formula & space group & system & method & remark & highest phonon wavenumber at q = 0 (without LO–TO splitting) [cm⁻¹] \\
\hline
La2PbZrO6 & R3 & - & SevenNet-0 (machine-learned potential) & without LO-TO splitting & 580 \\
ordered GaP0.375Sb0.625 & P3m1 & - & PET-OMAD-S (machine-learned potential) & without LO-TO splitting & 342 \\
Fe5Pt3 & C2/m & - & SevenNet-0 (machine-learned potential) & without LO-TO splitting & 202 \\
Co2SSe & I-42d & - & vdW-DF2 & without LO-TO splitting & 351 \\
AuBe5-type UNi5 & - & +4.5% biaxial strain in the (111) plane & PBEsol & without LO-TO splitting & 393 \\
CdHfF6 & R-3 & - & PET-OMat-S (machine-learned potential) & without LO-TO splitting & 634 \\
C4H14Cl2CoN2O6 & P2_1/c & - & PBEsol & without LO-TO splitting & 3418 \\
VFe2Al & P4/mmm & - & PBEsol & without LO-TO splitting & 418 \\
GdAu2Ge2 & I4/mmm & - & PET-OMat-S (machine-learned potential) & without LO-TO splitting & 256 \\
Y2Zn2Tl & P4/mbm & - & PBEsol & without LO-TO splitting & 217 \\
W2Ru5Co & Amm2 & - & PBEsol & without LO-TO splitting & 262 \\
WPt4Cu3 & I4/mmm & - & EAM (force field) & without LO-TO splitting & 216 \\